DFT results

We ran HSE06 on hexagonal WNi2 [P6/mmm, no. 191] and found that its calculated band gap is 0.0 eV.